Calculated properties

formula  symmetry  method  electron effective mass m* [m_0]
Fe4Sm2Ba2O11  #65  r2SCAN+U  2.50
Cs3Y3PuS8  R-3m  r2SCAN+rVV10  10.00
Ni2AgRb3F9  #12  r2SCAN+U  1.60
Tl2B2Se7  C2/c  r2SCAN+rVV10  0.83
AgTe2F9  P-1  r2SCAN meta-GGA  7.50
ReRbCsO4  #82  r2SCAN+rVV10  6.10
K2CdCl4  Pbam  r2SCAN+rVV10  0.49
CaZrSi6O15·2H2O  C2/m  r2SCAN meta-GGA  3.10
RhKGeO4  #74  r2SCAN meta-GGA  2.10
ferroelectric strontium bismuth tantalate  -  r2SCAN meta-GGA  0.56
Ca2OClF  #12  r2SCAN meta-GGA  0.54
Ta3SeI4Br3  #156  r2SCAN+rVV10  2.30